Calculations on the reaction O-H* + ZrCp(NMe2)3 → O-Zr(C5H5)(NMe2)2* + HNMe2 (first ligand exchange) on hydroxylated wurtzite ZnO(0001) surface with a bridging OH density of 5.6 nm⁻² (surface supercell of 1.08 nm²) with r2SCAN+rVV10 (remark: not checked against measurements; other bonds change too; the polar slab has an unscreened field) yield a reaction energy from separated reactants to separated products of -2.25 eV, an energy of the adsorbed products relative to the separated reactants, before desorption of -2.70 eV and a product desorption energy of 0.45 eV.
With r2SCAN+rVV10, we obtain for O_Se point defect in unsupported puckered 2D SnSe (remark: not checked against measurements) a neutral defect formation energy referenced to O<sub>2</sub> gas and solid Se of -1.38 eV.
With HSE06, we obtain for migration of the As interstitial in GaN (gallium nitride) (path: the lowest for long-range travel within one plane, charge +3) (remark: a rival form or path lies close; not checked against measurements) a volume of migration, defined as +∂E<sub>m</sub>/∂p of 0.4 Å³, a biaxial strain sensitivity of the activation energy for migration, (001) plane, tension positive of -199 meV/%, a lower limit over orientations of the slope of hopping barrier versus tensile strain, uniaxial loading along [100] of -131 meV/% and an upper limit over orientations of the slope of hopping barrier versus tensile strain, uniaxial loading along [100] of -26 meV/%.
With r2SCAN + transition-state theory with a kT/h prefactor, we obtain for a Si dangling bond (backed by three Si, a model of the Pb1 centre) near the interface of interface between SiO<sub>2</sub> and Si(001) (0.6 Å into the Si from interface 2, total charge 0, reaction: Si-H + HF → Si-F + H2) (remark: one path at one site in one model; the products have a lower arrangement; not checked against measurements) a decadic logarithm of the ZPVE-corrected rate constant of the reverse reaction in s⁻¹ at 125 °C of -11.9 and a decadic logarithm of the ZPVE-corrected rate constant of the reverse reaction in s⁻¹ at 400 °C of -1.5.
With r2SCAN+rVV10, we obtain for adsorbed HF on bare amorphous InGaZnO<sub>4</sub> (coverage 0.86 per nm², reacted: split into F (on In and Zn) and H (on O), 1 F-H bond opened) (remark: not checked against measurements; one small patch, and a learned potential made the glass; other products may be lower) a reactive chemisorption energy, gas-phase reference (negative = exothermic) of -1.96 eV.
Calculations on the gas-phase reaction Ir(MeCp)(cod) → IrH(cod) + cyclo[C(CH2)CHCHCHCH] (cod: 1,5-cyclooctadiene) with ωB97M(2)//PBE0-D3(BJ) (remark: the same calculation in ωB97M-V missed its lab check on main-group barriers; the saddle lies below the separated products) yield a transition-state enthalpy relative to reactants at 298 K, one step of 324.9 kJ mol⁻¹.
With r2SCAN+rVV10, we obtain for 6-atom Ni cluster on the Ru(0001) surface (adsorption only, no surface reaction) (remark: this method missed its lab check) an energy of the heaped or upright form less the flat-lying form of 1.31 eV.
With PBEsol, we obtain for HfO<sub>2</sub>:Nd (6.25 cat%) in the monoclinic P21/c phase with compensating V_O on 1.56% of sites (Hf<sub>30</sub>Nd<sub>2</sub>O<sub>63</sub> SQS supercell, one configuration, matched to the polar phase's (001) plane at -2% biaxial strain, own lowest-energy orientation) (remark: not checked against measurements) a mean static k value at fixed strain of 17.8, an out-of-plane static permittivity at fixed strain, long axis along the film normal and twofold axis in plane of 15.5, a direction-averaged optical permittivity of 4.98, a lowest principal static dielectric constant at constant strain of 15.2, an intermediate principal component of the static permittivity tensor (clamped) of 18.6 and a maximum principal value of the clamped static dielectric tensor (constant strain) of 19.8.